Calculated properties

| crystal | space group | system | functional | result |
|---|---|---|---|---|
| Sr2Sn2As3Cl3 | Cm | - | rev-vdW-DF2 | E_form -1.12 eV atom⁻¹ |
| lithium manganese cobalt phosphide Li2MnCoP2 | P-4m2, no. 115 | - | AM05 | density of states N(E) averaged over approximately EF ± 0.2 eV 0.521 states/eV per atom |
| Ga3PAs2 | Cm, no. 8 | Cm ordering | MACE-MPA-0 (machine-learned potential) | volume 22.7 Å³ per atom |
| iron oxide FeO | I-4m2, no. 119 | at a pressure of 6 GPa | revPBE | magnetization M 0.00 μ_B/atom |
| CuSnO2 | P4mm | - | PBE+D3(BJ) | density ρ 5.895 g/cm^3; average nearest-neighbor distance 2.034 angstrom; lattice parameter along the a axis 3.858 angstrom; unit-cell edge length c 4.055 angstrom; average Cu-site bond length (4 nearest neighbors) 1.959 angstrom |
| hafnium zirconium selenide HfZrSe4 | - | nanosheet, biaxial strain ε∥ = +3% | optB88-vdW | EA 5.27 eV |
| Ge4SSe2Te | Pm, no. 6 | (001)-plane biaxial strain: +1% | rev-vdW-DF2 | reciprocal of the direction-averaged inverse hole effective mass 0.394 m_0; energy difference ΔE with respect to the unstrained lattice 1.183 meV atom⁻¹; avg. in-plane stress (+ = tension) 0.822 GPa |
| In3NPAs | P3m1, no. 156 | uniaxial [0001] strain of -0.75% | PET-OMat-S (machine-learned potential) | volume 23.7 Å³ per atom |